Simulation summary

formula; space group; theory; volume [Å³ per atom]
Na2SrMg2Ge2; R-3m; HSE06+D3; 23.4